Calculated properties

* Rb3HgF6 (P2_1/c): r²SCAN 4p-projected electron count per Rb site in the occupied bands 6.0, Rb 4p-band center vs. VBM (occupied states) -8.14 eV, 5d-projected electron count per Hg site in the occupied bands 9.5, Hg 5d-band center vs. VBM (occupied states) -5.12 eV, 2p-projected electron count per F site in the occupied bands 5.7, F 2p-band center vs. VBM (occupied states) -2.12 eV
* C8H6BrN3O (P-1): r2SCAN+rVV10 2p-projected electron count per C site in the occupied bands 2.7, C 2p-band center vs. VBM (occupied states) -4.82 eV, 1s-projected electron count per H site in the occupied bands 0.7, H 1s-band center vs. VBM (occupied states) -5.48 eV, 2p-projected electron count per O site in the occupied bands 4.6, O 2p-band center vs. VBM (occupied states) -3.24 eV
* TbGa3 (Pm-3m): r²SCAN 5d-projected electron count per Tb site in the occupied bands 2.6, EF-referenced center of mass of the occupied Tb 5d partial DOS -2.69 eV, 4s-projected electron count per Ga site in the occupied bands 1.1, EF-referenced center of mass of the occupied Ga 4s partial DOS -6.05 eV, 4p-projected electron count per Ga site in the occupied bands 1.9, EF-referenced center of mass of the occupied Ga 4p partial DOS -3.18 eV
* BaPd2InSb (P4/nmm): r²SCAN 5p-projected electron count per In site in the occupied bands 2.1, EF-referenced center of mass of the occupied In 5p partial DOS -2.55 eV, 5s-projected electron count per Sb site in the occupied bands 1.7, EF-referenced center of mass of the occupied Sb 5s partial DOS -9.57 eV, 5p-projected electron count per Sb site in the occupied bands 3.8, EF-referenced center of mass of the occupied Sb 5p partial DOS -2.96 eV